First-principles data

At the r2SCAN meta-GGA level, Co2Ir5Zn (P-6m2, no. 187) shows a theoretical E_gap of 0.0 eV.
According to r2SCAN meta-GGA, PtCu (P-6m2) has a theoretical E_gap of 0.0 eV.
At the r2SCAN meta-GGA level, Mn7Ni8Al5 (I4/mmm) shows a theoretical E_gap of 0.0 eV.
According to HSE06 with spin-orbit coupling, ottemannite Sn2S3 has a theoretical E_gap of 1.2 eV. When it is measured, the band gap is 1.09 eV.